(111)-oriented bixbyite Y<sub>2</sub>O<sub>3</sub> with a bare surface, surface Y atom (bonded to 5 O, and to Cl of the adsorbate; 0.8 Å below the adsorbate-free surface's top heavy atom; one of 3 alike) beside reacted MoO2Cl2 (split into ClMoO2 (on O and Y) and Cl (on Y)), coverage 0.52 × 10¹⁴ cm⁻² by HSE06 ΔSCF on r2SCAN+rVV10 geometries (remark: its lab check passed, but had no case like this; its calibration, in a metal, may not carry over; other products may be lower; less sure for a transition metal in a compound) => Y 3d5/2 XPS peak position on a binding-energy scale zeroed at the adsorbate-free surface's vacuum level and calibrated with one measured line 161.04 eV